Computed values

Sc-Au-Ga compound ScAuGa (P63/mmc), (11-20) surface plane, 8.8 Å thin film by PET-OMat-S (machine-learned potential) -> E_surf 1.3 J/m²
Ir-Rh compound Ir7Rh2 (P-31m), (11-20) surface plane, 4.7 Å thin film by r²SCAN+D3(BJ)+SOC (remark: doubtful: it includes the strain energy of another functional's geometry) -> E_surf 3.4 J/m²
Co-Cu-Sn compound Co2CuSn4 (R-3m), (10-11) surface plane, 10.5 Å thin film by r²SCAN -> E_surf 1.0 J/m²
niobium molybdenum nitride NbMoN (P4/nmm), (100) surface plane, 9.2 Å thin film by GGA-PBEsol -> E_surf 3.3 J/m²